DFT results

Crystal & System & Functional & Remark & Barrier height measured from the adsorbed state [eV] & Apparent activation barrier relative to the separated reactants [eV] & Reverse barrier from an intermediate [eV] & Overall energy barrier, desorption included (largest energy rise from any state to any later state) [eV] \\
\hline
amorphous SiO2 surface with 4.1 OH nm⁻² & etch step (*O)SiF3 + HF(g) + H2O(g) → *OH + H2O(g) + SiF4(g) (HF breaking the last Si-O back bond, with H2O as the proton's relay; once the site has reacted with 1 HF), at a site where one Si atom starts bonded to F at 1.56, F at 1.57, F at 1.57, O at 1.59 Å, 1.45 nm² cell & ωB97M-V//r²SCAN+rVV10 & r2SCAN+rVV10 missed its lab check on barriers; a barrierless path may exist; one patch of a glass that a learned potential made; one site of one small amorphous model; the surface is metastable, as it has a lower form & 0.39 & -0.82 & 0.21 & 1.13 \\